Simulation summary

Q: What does r2SCAN+rVV10 give for InTe (space group R3m)?
A: The modulus of elasticity in shear is 14 GPa and the Young's modulus E is 34 GPa.

Task: estimate the r2SCAN meta-GGA result for YZrB4 (space group P6/mmm).
Answer: modulus of elasticity in shear 201 GPa and Young's modulus E 453 GPa